Simulation summary

gaseous TeCl(OSiMe3) (name: chloro(trimethylsiloxo)tellurium) was studied in G0W0@ωB97X-D3(BJ)//ωB97X-D3(BJ) (remark: not checked against measurements), where its binding energy of occupied level 14, counted from the highest, with levels of like energy grouped equals 19.8 eV, its binding energy of occupied level 15, counted from the highest, with levels of like energy grouped equals 22.2 eV, its binding energy of occupied level 16, counted from the highest, with levels of like energy grouped equals 23.1 eV, its binding energy of occupied level 17, counted from the highest, with levels of like energy grouped equals 25.1 eV and its binding energy of occupied level 18, counted from the highest, with levels of like energy grouped equals 30.1 eV.

gaseous InMe2(CH2Ph) (name: (benzyl)dimethylindium) was studied in G0W0@ωB97X-D3(BJ)//ωB97X-D3(BJ) (remark: not checked against measurements), where its binding energy of occupied level 14, counted from the highest, with levels of like energy grouped equals 19.5 eV, its binding energy of occupied level 15, counted from the highest, with levels of like energy grouped equals 21.3 eV, its binding energy of occupied level 16, counted from the highest, with levels of like energy grouped equals 23.3 eV, its binding energy of occupied level 17, counted from the highest, with levels of like energy grouped equals 23.7 eV, its binding energy of occupied level 18, counted from the highest, with levels of like energy grouped equals 24.1 eV and its binding energy of occupied level 19, counted from the highest, with levels of like energy grouped equals 26.2 eV.

Within G0W0@ωB97X-D3(BJ)//ωB97X-D3(BJ), gaseous Li(Me-amd) (name: (N,N'-dimethylacetamidinato)lithium) (remark: not checked against measurements) is found to have a binding energy of occupied level 14, counted from the highest, with levels of like energy grouped of 22.1 eV, a binding energy of occupied level 15, counted from the highest, with levels of like energy grouped of 22.9 eV, a binding energy of occupied level 16, counted from the highest, with levels of like energy grouped of 25.6 eV and a binding energy of occupied level 17, counted from the highest, with levels of like energy grouped of 28.0 eV.

gaseous Sn(allyl)Cl3 (name: (allyl)trichlorotin) was studied in G0W0@ωB97X-D3(BJ)//ωB97X-D3(BJ) (remark: not checked against measurements), where its binding energy of occupied level 14, counted from the highest, with levels of like energy grouped equals 25.6 eV and its binding energy of occupied level 15, counted from the highest, with levels of like energy grouped equals 25.7 eV.

Within G0W0@ωB97X-D3(BJ)//ωB97X-D3(BJ), gaseous AlCl2(hmds) (name: (bis(trimethylsilyl)amido)dichloroaluminium) (remark: not checked against measurements) is found to have a binding energy of occupied level 14, counted from the highest, with levels of like energy grouped of 14.9 eV, a binding energy of occupied level 15, counted from the highest, with levels of like energy grouped of 15.8 eV, a binding energy of occupied level 16, counted from the highest, with levels of like energy grouped of 16.8 eV, a binding energy of occupied level 17, counted from the highest, with levels of like energy grouped of 22.3 eV, a binding energy of occupied level 18, counted from the highest, with levels of like energy grouped of 22.8 eV and a binding energy of occupied level 19, counted from the highest, with levels of like energy grouped of 23.2 eV.

Within G0W0@ωB97X-D3(BJ)//ωB97X-D3(BJ), gaseous ZnMe2(SMe2) (name: (dimethyl sulfide)dimethylzinc) (remark: not checked against measurements) is found to have a binding energy of occupied level 14, counted from the highest, with levels of like energy grouped of 15.9 eV, a binding energy of occupied level 15, counted from the highest, with levels of like energy grouped of 20.1 eV, a binding energy of occupied level 16, counted from the highest, with levels of like energy grouped of 21.0 eV, a binding energy of occupied level 17, counted from the highest, with levels of like energy grouped of 21.2 eV, a binding energy of occupied level 18, counted from the highest, with levels of like energy grouped of 23.4 eV and a binding energy of occupied level 19, counted from the highest, with levels of like energy grouped of 25.6 eV.

Within G0W0@ωB97X-D3(BJ)//ωB97X-D3(BJ), gaseous Te(tBu)2 (name: bis(tert-butyl)tellurium) (remark: not checked against measurements) is found to have a binding energy of occupied level 14, counted from the highest, with levels of like energy grouped of 18.1 eV, a binding energy of occupied level 15, counted from the highest, with levels of like energy grouped of 19.7 eV, a binding energy of occupied level 16, counted from the highest, with levels of like energy grouped of 22.3 eV and a binding energy of occupied level 17, counted from the highest, with levels of like energy grouped of 25.4 eV.

gaseous Sn(allyl)2 (name: bis(allyl)tin) was studied in G0W0@ωB97X-D3(BJ)//ωB97X-D3(BJ) (remark: not checked against measurements), where its binding energy of occupied level 14, counted from the highest, with levels of like energy grouped equals 18.7 eV, its binding energy of occupied level 15, counted from the highest, with levels of like energy grouped equals 21.6 eV, its binding energy of occupied level 16, counted from the highest, with levels of like energy grouped equals 24.5 eV and its binding energy of occupied level 17, counted from the highest, with levels of like energy grouped equals 25.5 eV.

Within G0W0@ωB97X-D3(BJ)//ωB97X-D3(BJ), gaseous Al(NEt2) (name: (diethylamido)aluminium) (remark: not checked against measurements) is found to have a binding energy of occupied level 14, counted from the highest, with levels of like energy grouped of 24.6 eV and a binding energy of occupied level 15, counted from the highest, with levels of like energy grouped of 27.3 eV.